Calculations on a near-interface Si dangling bond with three O neighbours in SiO₂/Si(110) (model 2) (3.5 Å into the amorphous SiO2 from interface 1, total charge 0, reaction: Si• + H2 → Si-H + H) with r2SCAN + transition-state theory with a kT/h prefactor (remark: one path at one site in one model; the same calculation in HSE06 missed its lab check) yield a log10 of the ZPE-corrected forward rate constant in s⁻¹ at 125 °C of 6.2, a log10 of the ZPE-corrected forward rate constant in s⁻¹ at 400 °C of 9.1, a log10 k_−1 (k_−1 in s⁻¹, reverse step, ZPE-corrected) at 125 °C of 11.0 and a log10 k_−1 (k_−1 in s⁻¹, reverse step, ZPE-corrected) at 400 °C of 12.0.
Calculations on an O vacancy near the nitrided SiO₂/4H-SiC interface (polar faces) (0.4 Å into the amorphous SiO2 from interface 1, the Si face, (0001), of 4H-SiC against nitrided SiO2, total charge 0, reaction: Si-Si + H2O → Si-OH + H-Si) with HISS + transition-state theory with a kT/h prefactor (remark: one path at one site in one model; may include a change elsewhere in the stack; not checked against measurements) yield a log10 of the ZPE-corrected forward rate constant in s⁻¹ at 125 °C of 0.7, a log10 of the ZPE-corrected forward rate constant in s⁻¹ at 400 °C of 5.9, a log10 k_−1 (k_−1 in s⁻¹, reverse step, ZPE-corrected) at 125 °C of -13.1 and a log10 k_−1 (k_−1 in s⁻¹, reverse step, ZPE-corrected) at 400 °C of -2.2.
With HSE06 + transition-state theory with a kT/h prefactor, we obtain for an O vacancy near the interface of SiO₂ on Si₀.₇₅Ge₀.₂₅(001) strained to Si (0.1 Å into the amorphous SiO2 from interface 1, total charge 0, reaction: Si-Si + H2O → Si-OH + H-Si) (remark: one path at one site in one model; not checked against measurements) a log10 of the ZPE-corrected forward rate constant in s⁻¹ at 125 °C of -4.5, a log10 of the ZPE-corrected forward rate constant in s⁻¹ at 400 °C of 2.8, a log10 k_−1 (k_−1 in s⁻¹, reverse step, ZPE-corrected) at 125 °C of -20.4 and a log10 k_−1 (k_−1 in s⁻¹, reverse step, ZPE-corrected) at 400 °C of -6.6.